Within r2SCAN meta-GGA, Cd3Mg2ZnSe5Te (space group Cm, no. 8) is found to have an electron effective mass of 0.14 m_e.
Within r2SCAN meta-GGA, Sc4Te3Se3 (space group C2) (remark: doubtful) is found to have an electron effective mass of 1.03 m_e.
BaAlInPo4 (space group I222, no. 23) was studied in r2SCAN meta-GGA, where its electron effective mass equals 0.25 m_e.
Zn5SSe4 (space group I-4, no. 82) was studied in DFT (PBEsol), where its electron effective mass equals 0.11 m_e.